At the r²SCAN level, CaSiAs₂S₆ in P1 shows a density of 2.47 g/cm³, an energy above the convex hull of competing phases of 41 meV/atom and a cohesive energy of the solid of 3.80 eV atom⁻¹.
According to r²SCAN, ZrSc₂O₅ in P1̄ (spin polarization neglected) has a density of 4.62 g/cm³ and a cohesive energy of the solid of 7.27 eV atom⁻¹.